Relaxed structures from a DFT study of interstitial Cu at the Sb core of the 90° Shockley partial in GaSb (F-43m)

They can include metastable forms and reference structures, such as a clean host or a free molecule. Learned potentials proposed many of the starting structures, and made any amorphous part.

The defect in the dipole's cell (CuGa288Sb288, charge +3), relaxed in r2SCAN:
577
Lattice="21.2393 -21.3152 0.0118 23.7565 21.3152 -0.032 0 0 17.3492" pbc="T T T"
Sb 22.128 -18.203 0.007
Ga 24.606 -17.307 0.01
Sb 24.484 -14.651 0.007
Ga 19.497 -13.733 0.011
Ga 26.952 -13.723 0.002
Sb 11.88 -11.085 0.023
Sb 19.445 -11.074 0.008
Sb 26.909 -11.083 -0.001
Ga 21.954 -10.199 0.004
Sb 21.979 -7.539 0.005
Ga 24.486 -6.656 0
Ga 31.896 -6.738 0.01
Ga 9.304 -6.62 0.018
Ga 16.98 -6.642 -0.001
Sb 31.918 -4.094 0.004
Sb 39.174 -4.053 0.007
Sb 9.213 -3.952 0.019
Sb 24.602 -3.993 -0.001
Ga 4.147 -3.104 0.018
Ga 19.651 -3.106 -0.001
Sb 20.009 -0.457 -0.001
Ga 1.229 0.453 0.027
Sb 22.864 3.107 -0.004
Sb 15.526 3.228 -0.001
Ga 25.389 4.011 -0.004
Ga 18.003 4.054 -0.001
Sb 33.111 6.569 0.041
Sb 18.072 6.688 0.005
Sb 25.506 6.67 -0.001
Ga 28.027 7.546 0.005
Ga 20.554 7.568 -0.003
Sb 13.121 10.176 -0.018
Sb 20.574 10.218 0.003
Sb 28.065 10.212 0.001
Ga 15.608 11.04 0.024
Ga 23.062 11.111 -0.006
Ga 30.582 11.094 0.014
Sb 23.02 13.77 -0.009
Sb 30.557 13.767 -0.003
Ga 18.034 14.604 0.001
Ga 25.515 14.656 -0.01
Sb 25.404 17.317 -0.019
Ga 20.391 18.186 -0.015
Ga 34.411 -3.325 0.144
Sb 3.769 -0.446 0.095
Ga 8.595 0.433 0.081
Ga 33.144 3.86 0.079
Sb 15.573 13.68 0.063
Ga 14.951 0.668 0.33
Sb 34.853 -0.742 0.576
Ga 12.661 0.657 1.337
Sb 37.446 -0.6 1.837
Sb 13.227 -3.858 2.006
Sb 11.88 3.147 2.026
Sb 18.413 -18.184 2.148
Sb 30.622 -11.107 2.145
Ga 13.171 -6.548 2.097
Ga 15.854 -3.045 2.141
Sb 31.041 -0.536 2.119
Sb 23.726 -0.442 2.146
Ga 26.277 0.459 2.087
Ga 42.52 0.483 2.113
Sb 26.649 3.105 2.15
Ga 37.124 4.027 2.129
Ga 7.038 4.055 2.121
Ga 14.296 4.138 2.132
Ga 9.42 7.58 2.101
Sb 21.644 17.296 2.149
Ga 24.119 18.193 2.147
Ga 20.903 -17.281 2.178
Sb 20.754 -14.631 2.177
Sb 28.186 -14.623 2.153
Ga 15.695 -13.765 2.178
Ga 23.248 -13.751 2.174
Sb 15.656 -11.084 2.173
Sb 23.195 -11.096 2.17
Ga 33.124 -10.298 2.16
Ga 10.617 -10.159 2.195
Ga 18.182 -10.195 2.18
Ga 25.684 -10.208 2.171
Sb 33.102 -7.671 2.163
Sb 25.701 -7.556 2.169
Sb 10.633 -7.462 2.182
Sb 18.21 -7.524 2.186
Ga 20.737 -6.653 2.176
Ga 28.194 -6.69 2.16
Sb 5.453 -3.968 2.195
Sb 20.861 -3.989 2.182
Sb 28.277 -4.035 2.161
Ga 37.94 -3.25 2.206
Ga 30.769 -3.191 2.184
Ga 23.387 -3.092 2.165
Ga 7.963 -3.025 2.228
Sb 16.408 -0.429 2.241
Ga 18.901 0.449 2.198
Ga 5.079 0.458 2.247
Sb 4.598 3.103 2.17
Sb 19.157 3.104 2.17
Ga 21.652 4.003 2.166
Ga 29.223 3.96 2.16
Sb 29.301 6.637 2.164
Sb 14.353 6.75 2.17
Sb 21.768 6.661 2.167
Sb 36.892 6.667 2.168
Ga 31.844 7.497 2.207
Ga 16.85 7.554 2.173
Ga 24.266 7.563 2.166
Sb 16.852 10.189 2.187
Sb 24.305 10.225 2.166
Sb 31.87 10.194 2.18
Ga 19.327 11.089 2.17
Ga 26.811 11.115 2.166
Sb 19.283 13.742 2.169
Sb 26.787 13.78 2.161
Ga 21.761 14.638 2.162
Ga 29.297 14.679 2.168
Sb 23.776 20.855 2.154
Ga 35.576 -6.82 2.269
Sb 34.386 2.873 2.329
Sb 35.507 -4.183 2.364
Sb 7.667 -0.361 2.413
Ga 33.496 0.342 2.587
Cu 36.857 1.694 2.863
Sb 12.67 -0.379 3.87
Ga 12.071 -2.976 4.226
Sb 41.242 -0.444 4.227
Ga 29.854 0.44 4.249
Ga 10.681 4.096 4.226
Sb 24.479 -14.653 4.344
Ga 26.959 -13.77 4.337
Ga 19.497 -13.745 4.347
Sb 19.447 -11.087 4.344
Sb 26.9 -11.124 4.335
Ga 29.384 -10.264 4.32
Ga 14.392 -10.152 4.334
Ga 21.956 -10.209 4.34
Sb 21.983 -7.55 4.338
Sb 29.37 -7.631 4.328
Sb 14.408 -7.46 4.304
Ga 31.87 -6.867 4.333
Ga 24.483 -6.657 4.335
Sb 31.856 -4.251 4.333
Sb 24.598 -4 4.331
Ga 19.616 -3.083 4.346
Ga 27.101 -3.113 4.327
Sb 27.368 -0.457 4.302
Ga 1.247 0.464 4.327
Ga 38.712 0.525 4.3
Sb 15.446 3.1 4.277
Sb 22.877 3.108 4.33
Sb 8.206 3.222 4.322
Ga 17.932 3.983 4.331
Ga 25.404 4.007 4.32
Ga 40.961 4.035 4.302
Sb 18.041 6.638 4.341
Sb 10.655 6.727 4.257
Sb 25.52 6.672 4.327
Ga 20.529 7.535 4.333
Ga 13.132 7.589 4.337
Ga 28.042 7.56 4.325
Sb 13.115 10.213 4.34
Sb 20.56 10.19 4.333
Sb 28.089 10.234 4.328
Ga 23.048 11.094 4.334
Ga 30.611 11.139 4.338
Sb 23.009 13.754 4.33
Sb 30.62 13.83 4.329
Ga 18.043 14.6 4.343
Ga 25.503 14.641 4.326
Sb 25.382 17.3 4.318
Ga 20.397 18.203 4.309
Sb 22.132 -18.199 4.351
Ga 24.611 -17.301 4.351
Sb 16.982 -14.63 4.352
Sb 11.878 -11.094 4.359
Ga 16.954 -6.604 4.352
Ga 9.385 -6.5 4.359
Sb 39.198 -4.054 4.37
Sb 17.044 -3.932 4.361
Sb 9.409 -3.788 4.359
Ga 4.116 -3.118 4.351
Sb 3.754 -0.457 4.351
Sb 19.987 -0.436 4.418
Ga 15.155 0.43 4.39
Ga 22.536 0.457 4.353
Sb 30.457 3.049 4.352
Sb 38.379 3.21 4.426
Sb 33.096 6.562 4.398
Ga 35.607 7.525 4.373
Ga 15.617 11.026 4.363
Sb 15.594 13.657 4.4
Ga 33.098 3.854 4.461
Ga 34.262 -3.31 4.551
Ga 8.784 0.654 4.68
Sb 33.784 -0.72 5.067
Ga 11.069 0.642 5.69
Sb 31.134 -0.685 6.262
Sb 37.647 -0.504 6.447
Ga 42.494 0.463 6.426
Sb 11.83 3.129 6.374
Ga 9.429 7.567 6.444
Sb 18.387 -18.198 6.535
Ga 20.883 -17.296 6.524
Sb 20.744 -14.642 6.522
Sb 28.185 -14.615 6.522
Ga 23.24 -13.762 6.516
Ga 15.708 -13.729 6.523
Sb 15.673 -11.061 6.498
Sb 23.186 -11.106 6.513
Sb 30.627 -11.111 6.487
Ga 33.116 -10.264 6.521
Ga 10.617 -10.161 6.529
Ga 18.195 -10.189 6.51
Ga 25.676 -10.221 6.502
Sb 25.688 -7.572 6.505
Sb 33.103 -7.637 6.528
Sb 10.631 -7.467 6.524
Sb 18.225 -7.527 6.503
Ga 20.748 -6.654 6.505
Ga 28.181 -6.72 6.5
Ga 13.165 -6.551 6.493
Sb 28.236 -4.076 6.503
Sb 5.427 -4.001 6.51
Sb 20.872 -3.995 6.501
Sb 13.215 -3.859 6.479
Ga 30.723 -3.284 6.481
Ga 37.951 -3.174 6.523
Ga 23.396 -3.098 6.501
Ga 7.926 -3.05 6.507
Sb 23.742 -0.449 6.513
Ga 26.246 0.479 6.491
Sb 4.597 3.117 6.51
Sb 19.134 3.092 6.504
Sb 26.627 3.12 6.498
Ga 14.315 3.998 6.463
Ga 21.643 3.99 6.494
Ga 29.181 4.002 6.49
Ga 7.05 4.066 6.518
Sb 14.334 6.648 6.485
Sb 21.762 6.653 6.501
Sb 29.283 6.666 6.503
Sb 36.945 6.694 6.531
Ga 16.821 7.52 6.508
Ga 24.265 7.548 6.495
Ga 31.82 7.529 6.537
Sb 16.842 10.164 6.529
Sb 24.302 10.21 6.499
Sb 31.862 10.215 6.512
Ga 19.324 11.062 6.501
Ga 26.809 11.096 6.497
Sb 19.292 13.713 6.498
Sb 26.775 13.761 6.493
Ga 21.759 14.645 6.494
Ga 29.283 14.651 6.491
Sb 21.646 17.31 6.485
Ga 24.124 18.205 6.486
Sb 23.798 20.87 6.461
Ga 35.591 -6.817 6.579
Sb 35.559 -4.186 6.645
Ga 15.808 -3.007 6.552
Sb 7.335 -0.433 6.613
Ga 4.856 0.456 6.555
Ga 18.676 0.452 6.577
Ga 36.994 4.039 6.601
Sb 16.075 -0.348 6.733
Sb 34.509 3.054 6.658
Ga 35.219 0.484 6.94
Sb 11.063 -0.413 8.205
Ga 30.12 0.447 8.537
Sb 14.441 -7.508 8.64
Ga 11.719 -3.007 8.553
Sb 27.538 -0.459 8.589
Sb 41.376 -0.465 8.624
Ga 38.894 0.441 8.564
Sb 30.468 3.089 8.639
Ga 10.697 4.078 8.557
Sb 10.647 6.706 8.61
Ga 13.135 7.544 8.649
Sb 22.131 -18.203 8.693
Ga 24.608 -17.305 8.689
Sb 16.976 -14.625 8.692
Sb 24.487 -14.649 8.684
Ga 19.487 -13.74 8.69
Ga 26.955 -13.719 8.677
Sb 11.875 -11.078 8.704
Sb 19.441 -11.079 8.685
Sb 26.915 -11.078 8.674
Ga 14.401 -10.185 8.672
Ga 21.95 -10.202 8.68
Ga 29.409 -10.217 8.655
Sb 29.418 -7.572 8.668
Sb 21.978 -7.541 8.68
Ga 24.484 -6.656 8.676
Ga 31.91 -6.715 8.688
Ga 9.303 -6.618 8.693
Ga 16.978 -6.641 8.675
Sb 31.952 -4.065 8.687
Sb 39.2 -4.101 8.664
Sb 9.213 -3.951 8.693
Sb 17.1 -3.98 8.668
Sb 24.6 -3.993 8.675
Ga 4.147 -3.106 8.693
Ga 19.649 -3.105 8.674
Ga 27.108 -3.101 8.667
Sb 20.007 -0.456 8.674
Ga 1.228 0.452 8.708
Ga 22.518 0.462 8.657
Sb 8.271 3.108 8.658
Sb 22.862 3.109 8.669
Sb 38.353 3.071 8.699
Sb 15.528 3.228 8.673
Ga 25.387 4.013 8.666
Ga 40.847 4.034 8.67
Ga 18.005 4.053 8.672
Sb 33.095 6.607 8.703
Sb 18.073 6.687 8.677
Sb 25.504 6.671 8.672
Ga 28.026 7.547 8.677
Ga 35.614 7.549 8.691
Ga 20.556 7.568 8.67
Sb 13.122 10.172 8.657
Sb 20.575 10.218 8.676
Sb 28.065 10.212 8.674
Ga 15.609 11.033 8.698
Ga 23.063 11.11 8.667
Ga 30.582 11.093 8.684
Sb 15.58 13.671 8.738
Sb 23.02 13.77 8.664
Sb 30.556 13.766 8.669
Ga 18.048 14.571 8.662
Ga 25.516 14.655 8.663
Sb 25.403 17.316 8.656
Ga 20.396 18.183 8.659
Sb 3.769 -0.448 8.77
Ga 8.595 0.432 8.755
Ga 33.06 3.916 8.762
Ga 34.451 -3.275 8.854
Ga 14.952 0.668 9.004
Sb 34.969 -0.694 9.359
Ga 12.661 0.657 10.011
Sb 37.606 -0.66 10.591
Sb 13.226 -3.856 10.68
Sb 11.881 3.147 10.7
Sb 18.392 -18.188 10.849
Sb 28.187 -14.623 10.827
Ga 23.245 -13.751 10.848
Sb 15.648 -11.096 10.848
Sb 23.196 -11.096 10.845
Sb 30.623 -11.108 10.819
Ga 33.125 -10.3 10.833
Ga 25.686 -10.204 10.845
Sb 33.107 -7.674 10.836
Sb 25.707 -7.552 10.842
Ga 28.201 -6.679 10.833
Ga 13.17 -6.546 10.771
Sb 28.291 -4.022 10.833
Ga 37.991 -3.274 10.849
Ga 23.382 -3.092 10.84
Ga 15.854 -3.044 10.816
Sb 31.085 -0.505 10.783
Sb 23.723 -0.441 10.822
Ga 26.273 0.461 10.764
Ga 42.51 0.476 10.811
Sb 4.602 3.102 10.846
Sb 19.16 3.106 10.845
Sb 26.638 3.107 10.826
Ga 21.656 4.006 10.843
Ga 29.205 3.968 10.838
Ga 7.041 4.054 10.795
Ga 14.298 4.136 10.806
Sb 29.295 6.642 10.84
Sb 36.882 6.58 10.837
Sb 14.354 6.748 10.844
Sb 21.768 6.665 10.844
Ga 9.42 7.579 10.775
Ga 16.852 7.55 10.847
Ga 24.267 7.563 10.842
Sb 24.305 10.225 10.841
Ga 19.331 11.085 10.846
Ga 26.812 11.113 10.842
Sb 19.286 13.735 10.847
Sb 26.785 13.779 10.837
Ga 21.762 14.635 10.835
Ga 29.297 14.675 10.844
Sb 21.645 17.291 10.826
Ga 24.118 18.193 10.823
Sb 23.771 20.854 10.831
Ga 20.884 -17.286 10.856
Sb 20.752 -14.635 10.853
Ga 15.653 -13.782 10.858
Ga 10.616 -10.151 10.875
Ga 18.172 -10.201 10.855
Sb 10.631 -7.456 10.858
Sb 18.207 -7.529 10.86
Ga 35.582 -6.83 10.944
Ga 20.734 -6.655 10.85
Sb 5.452 -3.971 10.87
Sb 20.858 -3.99 10.856
Ga 30.785 -3.165 10.856
Ga 7.962 -3.026 10.903
Sb 16.409 -0.427 10.916
Ga 5.077 0.456 10.923
Ga 18.901 0.451 10.874
Ga 36.927 3.872 10.852
Ga 31.835 7.511 10.883
Sb 16.855 10.184 10.861
Sb 31.866 10.204 10.856
Sb 35.551 -4.198 11.037
Sb 34.287 3.005 10.968
Sb 7.665 -0.363 11.088
Ga 33.527 0.442 11.261
Sb 12.671 -0.378 12.544
Ga 12.071 -2.975 12.901
Sb 41.217 -0.462 12.913
Ga 29.865 0.44 12.912
Ga 38.646 0.458 12.86
Ga 10.683 4.094 12.9
Sb 10.655 6.725 12.93
Sb 22.134 -18.201 13.02
Ga 24.611 -17.302 13.023
Sb 24.479 -14.653 13.017
Sb 16.972 -14.64 13.015
Ga 19.483 -13.751 13.017
Ga 26.96 -13.77 13.011
Sb 11.879 -11.097 13.031
Sb 19.444 -11.092 13.016
Sb 26.9 -11.124 13.008
Ga 29.384 -10.263 12.993
Ga 21.952 -10.211 13.013
Ga 14.389 -10.15 13.004
Sb 21.982 -7.552 13.011
Sb 29.371 -7.63 13
Sb 14.408 -7.458 12.978
Ga 31.871 -6.866 13.002
Ga 24.483 -6.657 13.007
Ga 16.954 -6.604 13.026
Ga 9.384 -6.498 13.035
Sb 31.866 -4.249 12.996
Sb 39.205 -4.071 13.043
Sb 24.598 -3.999 13.002
Sb 17.044 -3.931 13.035
Sb 9.408 -3.787 13.035
Ga 4.115 -3.12 13.027
Ga 19.616 -3.082 13.021
Ga 27.1 -3.11 12.996
Sb 3.751 -0.459 13.027
Sb 27.376 -0.455 12.973
Ga 1.243 0.46 13.004
Ga 22.536 0.458 13.029
Sb 15.447 3.101 12.953
Sb 22.879 3.109 13.009
Sb 30.436 3.056 13.032
Sb 38.328 3.103 12.991
Sb 8.208 3.22 12.996
Ga 17.934 3.984 13.007
Ga 25.407 4.008 13.003
Ga 40.848 4.018 12.973
Sb 18.042 6.639 13.017
Sb 25.52 6.673 13.005
Ga 20.529 7.538 13.011
Ga 35.623 7.52 13.01
Ga 13.131 7.586 13.011
Ga 28.043 7.56 13.006
Sb 13.115 10.21 13.013
Sb 20.558 10.195 13.015
Sb 28.089 10.234 13.006
Ga 15.619 11.017 13.036
Ga 23.048 11.094 13.01
Ga 30.612 11.137 13.02
Sb 23.007 13.754 13.007
Sb 30.62 13.829 13.007
Ga 18.047 14.594 13.024
Ga 25.501 14.641 13.003
Sb 25.379 17.3 12.995
Ga 20.399 18.2 12.987
Sb 19.987 -0.435 13.093
Ga 15.155 0.43 13.066
Ga 33.048 3.904 13.132
Sb 33.092 6.596 13.081
Sb 15.599 13.644 13.072
Ga 34.277 -3.311 13.198
Ga 8.784 0.652 13.354
Sb 33.781 -0.716 13.695
Ga 11.069 0.641 14.365
Sb 31.144 -0.687 14.926
Sb 11.83 3.129 15.049
Ga 30.722 -3.287 15.14
Sb 37.646 -0.498 15.086
Ga 42.48 0.458 15.088
Ga 14.315 3.999 15.138
Ga 9.428 7.565 15.117
Sb 23.788 20.87 15.139
Sb 18.38 -18.198 15.167
Ga 20.875 -17.298 15.185
Sb 20.741 -14.643 15.189
Sb 28.184 -14.616 15.195
Ga 23.237 -13.764 15.188
Ga 15.707 -13.726 15.179
Sb 15.673 -11.059 15.167
Sb 23.185 -11.107 15.185
Sb 30.625 -11.113 15.16
Ga 33.114 -10.268 15.192
Ga 10.619 -10.164 15.199
Ga 18.195 -10.188 15.181
Ga 25.675 -10.222 15.175
Sb 25.686 -7.572 15.177
Sb 33.099 -7.642 15.198
Sb 10.631 -7.468 15.199
Sb 18.226 -7.526 15.176
Ga 35.589 -6.827 15.242
Ga 20.749 -6.653 15.178
Ga 28.18 -6.721 15.171
Ga 13.165 -6.551 15.167
Sb 28.235 -4.076 15.17
Sb 5.427 -4 15.186
Sb 20.873 -3.994 15.174
Sb 13.215 -3.859 15.154
Ga 37.941 -3.164 15.185
Ga 23.398 -3.098 15.174
Ga 7.926 -3.049 15.183
Ga 15.808 -3.007 15.227
Sb 23.746 -0.449 15.186
Ga 4.856 0.455 15.229
Ga 26.253 0.478 15.163
Sb 4.598 3.116 15.182
Sb 19.134 3.093 15.181
Sb 26.635 3.119 15.183
Ga 21.643 3.99 15.172
Ga 29.193 3.998 15.183
Ga 37.039 4.01 15.181
Ga 7.051 4.065 15.192
Sb 14.333 6.649 15.16
Sb 21.762 6.653 15.178
Sb 29.287 6.663 15.185
Sb 36.955 6.672 15.172
Ga 16.821 7.521 15.185
Ga 24.265 7.548 15.173
Ga 31.825 7.525 15.228
Sb 16.842 10.164 15.207
Sb 24.302 10.211 15.176
Sb 31.864 10.213 15.198
Ga 19.32 11.071 15.185
Ga 26.808 11.096 15.175
Sb 19.285 13.724 15.189
Sb 26.775 13.761 15.169
Ga 21.757 14.644 15.173
Ga 29.283 14.651 15.168
Sb 21.643 17.306 15.163
Ga 24.12 18.206 15.164
Sb 35.556 -4.198 15.3
Sb 7.335 -0.433 15.289
Ga 18.676 0.452 15.253
Sb 34.535 3.053 15.283
Sb 16.075 -0.348 15.409
Ga 35.21 0.477 15.553
Sb 11.063 -0.414 16.881
Ga 11.719 -3.008 17.228
Ga 30.129 0.44 17.207
Ga 38.878 0.436 17.208
Ga 10.696 4.08 17.232
Ga 14.404 -10.186 17.34
Ga 29.403 -10.227 17.329
Sb 29.406 -7.585 17.341
Sb 14.442 -7.508 17.314
Sb 17.101 -3.98 17.343
Ga 27.111 -3.104 17.338
Sb 27.543 -0.462 17.262
Sb 41.364 -0.463 17.295
Ga 22.521 0.46 17.33
Sb 8.27 3.109 17.333
Sb 30.513 3.076 17.326
Sb 38.405 3.087 17.307
Ga 40.892 4.05 17.309
Sb 10.646 6.707 17.285
Ga 13.135 7.547 17.324
Ga 35.616 7.538 17.321
Sb 16.986 -14.614 17.351
